| compound | symmetry | case | theory | remark | result | measured |
|---|---|---|---|---|---|---|
| Ge5S3Se2 | C2/m, monoclinic | - | PET-OMAD-S (machine-learned potential) | - | heat of formation -0.26 eV/atom | - |
| Cs2NaZnF6 | Fm-3m | - | HSE | without LO-TO splitting | maximum zone-center phonon frequency (no LO-TO splitting) 395 cm⁻¹ | - |
| BeAg2TiSe4 | I-4 | at 1 GPa | GGA-PBEsol | - | mean atomic volume 22.2 Å³ per atom | - |
| Ca2AgGa | P4/mmm | - | r²SCAN | - | density 4.348 g cm⁻³; average nearest-neighbor distance 3.174 Å; a-axis length 5.219 Å; c-axis lattice parameter 3.614 Å; avg. NN distance at the Ga site (8 neighbors) 3.174 Å | - |
| LiSn2I5 | C2, monoclinic | under uniaxial strain of -1% in the [100] direction | mBEEF | doubtful: the cell may not be fully relaxed | strain-induced change in total energy 0.408 meV per atom | - |
| Ti2PtAl3 | Cmmm, orthorhombic | - | HISS | - | mean atomic volume 15.2 Å³ per atom | - |
| Ba2CdIn | Fm-3m, cubic | - | LDA | - | N(E) within ~0.2 eV of EF 0.688 states/eV per atom; mean magnitude of the group velocity on the Fermi surface 5.233 10⁵ m/s | - |
| V2MoCu | P4/nmm, tetragonal | - | GGA-PBEsol | - | bulk modulus B 211 GPa | - |
| Ge5SSe2Te2 | R3m | - | HISS | doubtful: it relaxed to a cell whose proportions differ from the given one's by over 8% | mean atomic volume 24.8 Å³ per atom | - |
| Au2SnSb | R3m, rhombohedral | - | HISS | - | calculated electronic band gap 0.00 eV | - |
| MgPb3Sn2Te6 | C2/m, monoclinic | external pressure of 4 GPa | HISS | - | calculated smallest direct gap 0.835 eV | - |
| hexagonal MnCoGe | - | - | GGA-PBEsol | - | total magnetic moment per atom 0.93 μB per atom | saturation moment per atom 0.9 μB (Ni2In type) |
| Mg2CdZn3O6 | P3m1 | +1.6% biaxial strain in the (10-10) plane, other dimensions held | HSE | - | calculated electronic band gap 2.79 eV | - |
| Ga3AlP3Sb | R3m, rhombohedral | - | r²SCAN | - | density 4.190 g cm⁻³; average nearest-neighbor distance 2.391 Å; a-axis length 3.977 Å; c-axis lattice parameter 39.12 Å; avg. NN distance at the P site (4 neighbors) 2.400 Å | - |
| Li2RuZnC6N6 | Fm-3m, cubic | - | r²SCAN | - | mean atomic volume 18.4 Å³ per atom | - |
| NaCoF6 | R-3, rhombohedral | lattice fixed to that of NaIrF6 | r2SCAN+rVV10 | - | total magnetic moment per atom 0.25 μB per atom | - |